Co<sub>2</sub>TiSnO<sub>6</sub> [R3, #146] was studied in revTPSS (remark: doubtful: it includes the strain energy of another functional's geometry), where its formation energy referenced to the R-3 phases of CoTiO<sub>3</sub> and CoSnO<sub>3</sub> equals 26.68 meV/atom.